Simulation summary

hybrid DFT (HSE06) gives Cd4HgS2Se3 (No. 8) (remark: doubtful: it includes the strain energy of another functional's geometry) an enthalpy of mixing ΔH_mix from the Cm end members Cd5S2Se3 and Hg5S2Se3 of 2.403 meV/atom.